Simulation summary

MgTiRhTl intermetallic [No. 216] / DD-r2SCANH / calculated energy band gap 0.7 eV
Sn4S7Se [No. 8] / rVV10 / volume per atom 24 Å³/atom
In2GaNSb2 [No. 156] / PBEsol / volume per atom 26 Å³/atom
RbTlGe2Cl6 [No. 146] / PBEsol / calculated energy band gap 2.0 eV
NbPt2Ag intermetallic [No. 123] / PBEsol / C44 65.54 GPa / unscreened plasma energy averaged over polarisation directions 4.526 eV / ħω_p,ab 4.137 eV / bare c-axis plasma frequency ωp,c 5.218 eV / direction-averaged resistivity scaling figure of merit (ρ0λ) 10.96 10⁻¹⁶ Ω m² / ab-plane ρ × λ 13.58 10⁻¹⁶ Ω m²
GaAl3P3Sb [No. 8] / PET-OMat-S (machine-learned potential) / volume per atom 23 Å³/atom
ZrInSeS [No. 160] / PBEsol / average DOS within approximately ±0.2 eV of the Fermi level 0.445 states/eV per atom / average Fermi velocity 4.590 10⁵ m/s / Voigt–Reuss–Hill shear modulus 23.66 GPa / Hill Young's modulus EH 60.01 GPa / C11 100.9 GPa / C12 32.18 GPa
barium aluminum gallium selenide (BaAlGaSe4) [No. 40], -3% uniaxial strain parallel to [001] / r²SCAN / first-shell Ga bond distance (max.) 2.435 Å / average transverse strain 0.812 %
molybdenum diarsenide [No. 12], initial symmetry C2/m / PBEsol+SOC / average DOS within approximately ±0.2 eV of the Fermi level 0.361 states/eV per atom
scandium tin nitride (ScSnN) [No. 187] / HSE06 / formation energy from the elements -0.8 eV per atom
cadmium tin selenide (Cd3SnSe4) [No. 121], +1% uniaxial strain parallel to [100] / HSE06 / volume per atom 31 Å³/atom
sodium lithium selenide (NaLiSe) [No. 131] / r²SCAN / formation energy from the elements -1.3 eV per atom